O vacancy with 2 La in place of 2 Hf beside it near the interface of monoclinic HfO2(001) on amorphous SiO2, 0.7 Å from interface 1 in m-HfO₂ | HSE (remark: one site in one model; shallow levels aren't counted) | most stable charge state for E_F at the valence band maximum of monoclinic HfO₂ 2 e | stable charge state for a Fermi level at the conduction band bottom of monoclinic HfO₂ -2 e